Calculated properties

crystal  symmetry  system  theory  remark  result
In4Ga3AlSe8  P-42m  neutral Ga vacancy (site 3 of 3), 32-atom cell  HSE06  -  DOS within ~0.4 eV of E$_{F}$ 0.305 states/eV per atom
Hg$_{2}$NbF$_{6}$  P$\bar{3}$1m, No. 162  neutral missing fluorine atom, 27-atom cell  HSE06  -  DOS within ~0.4 eV of E$_{F}$ 0.028 states/eV per atom
Rh2NiGa3  P4/mmm  Zn substituting for Ga (14-fold site), 1 in 12  OFR2  -  DOS within ~0.4 eV of E$_{F}$ 0.433 states/eV per atom
PtIn5  I4/mcm  neutral In vacancy (10-fold site), 24-atom cell  optPBE-vdW  doubtful  DOS within ~0.4 eV of E$_{F}$ 0.395 states/eV per atom
Y8ON5  Cmmm  -  PBEsol  doubtful: it relaxed to a cell whose proportions differ from the given one's by over 8%  DOS within ~0.4 eV of E$_{F}$ 0.399 states/eV per atom; excess enthalpy over a mechanical mixture of I4/mmm Y$_{4}$N$_{3}$ and I4/mmm Y$_{4}$O$_{3}$ -11.25 meV atom⁻¹
TaCo$_{3}$Al$_{2}$  P4/mmm, No. 123  -  r²SCAN  doubtful: the average over energy may be far from the value at the Fermi level itself, and can even change the other way  DOS within ~0.4 eV of E$_{F}$ 0.505 states/eV per atom
In$_{3}$Al$_{2}$N$_{3}$As$_{2}$  Cm, No. 8  neutral missing nitrogen atom (site 2 of 3), 30-atom cell  PBEsol  -  DOS within ~0.4 eV of E$_{F}$ 0.204 states/eV per atom
CaRu$_{2}$As$_{2}$  I4/mmm, No. 139  antimony-on-arsenic substitution, 1 in 10  PBEsol  -  DOS within ~0.4 eV of E$_{F}$ 0.357 states/eV per atom
Ba2AgZn4Al3  P-4m2  neutral Ag interstitial, 40-atom cell  HSE06  -  DOS within ~0.4 eV of E$_{F}$ 0.390 states/eV per atom
2H-TaS$_{2}$  P6$_{3}$/mmc, No. 194  phosphorus-on-sulfur substitution, 1 in 16  r2SCAN+D3(BJ)  doubtful: the cells may differ in a second way, such as a distortion that only some of them made, so their differences needn't come from the stated change  DOS within ~0.4 eV of E$_{F}$ 0.584 states/eV per atom
YCo$_{2}$Si$_{2}$  I4/mmm, No. 139  iron-on-cobalt substitution, 10% Fe  HSE06  -  DOS within ~0.4 eV of E$_{F}$ 0.248 states/eV per atom
Sc3Ru2Pt  P-3m1  Ag substituting for Pt, 1 in 6  LDA  -  DOS within ~0.4 eV of E$_{F}$ 0.424 states/eV per atom
Hf$_{4}$Zr$_{3}$C$_{7}$  R3m, No. 160  neutral missing carbon atom (site 1 of 7), 42-atom cell  PBEsol  -  DOS within ~0.4 eV of E$_{F}$ 0.165 states/eV per atom
C15 TiCr$_{2}$  -  -  SOGGA11  -  DOS within ~0.4 eV of E$_{F}$ 0.671 states/eV per atom
Sc3Ge4  Cmcm  neutral Ge vacancy (next to 3 Ge and 6 Sc), 42-atom cell  PBEsol  -  DOS within ~0.4 eV of E$_{F}$ 0.452 states/eV per atom
Pd$_{5}$Zn  P$\bar{6}$2m, No. 189  neutral missing palladium atom (next to 9 Pd and 3 Zn), 36-atom cell  HSE06  -  DOS within ~0.4 eV of E$_{F}$ 0.817 states/eV per atom